We ran HSE06 on monoclinic silver gallium telluride (AgGa5Te8) (C2) and found that its theoretical band gap is 0.73 eV.
We ran HSE06 on UBN (Cmcm) and found that its theoretical band gap is 0.00 eV.
We ran HSE06 on monoclinic rhenium dioxytrifluoride (P2_1/c) and found that its theoretical band gap is 5.29 eV.
When triclinic C10H22Cl6Ga2Se2 (P-1) is calculated with HSE06, the theoretical band gap is 5.58 eV.
We ran HSE06 on triclinic AgAs3H2O9 (P-1) and found that its theoretical band gap is 2.75 eV.
We ran r2SCAN on Rb3KZn2Pb2 (Pm) and found that its theoretical band gap is 0.50 eV.
We ran HSE06 on Ca2PI (R-3m) and found that its theoretical band gap is 2.35 eV.
We ran HSE06 on Mn2GeS4 (Pnma) and found that its theoretical band gap is 2.16 eV.
We ran HSE06 on monoclinic C8H4Br6 (P2_1/c) and found that its theoretical band gap is 4.10 eV.
When tetragonal cesium calcium uranium oxide (Cs2CaU2O7) (I4/mmm) is calculated with HSE06, the theoretical band gap is 3.75 eV.
When monoclinic BClF4O2 (Cc) is calculated with HSE06, the theoretical band gap is 4.06 eV.
We ran r²SCAN+rVV10 on monoclinic Cu5(NH3)4(CN)6 (P2_1/c) and found that its theoretical band gap is 1.19 eV.
We ran HSE06 on tetragonal potassium tantalum vanadium oxide (K2TaVO6) (P4mm) and found that its theoretical band gap is 2.03 eV.
We ran HSE06 on cubic magnesium nickel oxide (Mg3NiO4) (Pm-3m) and found that its theoretical band gap is 5.08 eV.
When cubic B6Cd4O13 (I-43m) is calculated with HSE06, the theoretical band gap is 4.20 eV.
When ZnInPS (R3m) is calculated with GW (G0W0@r²SCAN), the theoretical band gap is 1.85 eV.
When tetragonal Hf-Fe-Ni compound Hf3FeNi12 (P4/mmm) is calculated with r2SCAN, the theoretical band gap is 0.00 eV.
When Y3Pd8Zn (R3m) is calculated with r2SCAN, the theoretical band gap is 0.00 eV.
We ran r²SCAN+U on ludwigite (BFeMg2O5) and found that its theoretical band gap is 2.02 eV.
When orthorhombic Ce2O4SiTe (Pbcm) is calculated with HSE06, the theoretical band gap is 2.92 eV.
When rhombohedral calcium plutonium bromide (CaPuBr6) (R-3) is calculated with r²SCAN+U, the theoretical band gap is 1.05 eV.
When monoclinic C14H8Cl2N4 (P2_1/c) is calculated with HSE06, the theoretical band gap is 2.95 eV.
When monoclinic potassium tungsten fluoride (K3WF7) (Cm) is calculated with HSE06, the theoretical band gap is 3.82 eV.
We ran r2SCAN on rhombohedral strontium fluorotitanate (R-3) and found that its theoretical band gap is 5.56 eV.
We ran HSE06 on monoclinic zinc iron iridium oxide (Zn2FeIrO6) (P2_1/c) and found that its theoretical band gap is 0.97 eV.
We ran HSE06 on Cu2Ti5S10 (P-1) and found that its theoretical band gap is 0.00 eV.
When monoclinic strontium chromium fluoride (SrCrF5) (C2/c) is calculated with HSE06, the theoretical band gap is 5.07 eV.
When rhombohedral La2STe (R-3m) is calculated with HSE06, the theoretical band gap is 0.00 eV.
When tetragonal Cu-Ga compound Cu15Ga (P4/mmm) is calculated with r2SCAN, the theoretical band gap is 0.00 eV.
When monoclinic IrPS (P2_1/c) is calculated with HSE06, the theoretical band gap is 2.12 eV.
When orthorhombic Nb-W-Ir compound Nb14WIr (Cmmm) is calculated with r2SCAN, the theoretical band gap is 0.00 eV.
We ran HSE06 on trigonal thallium cadmium manganese fluoride (Tl3CdMn2F9) (P-3m1) and found that its theoretical band gap is 3.93 eV.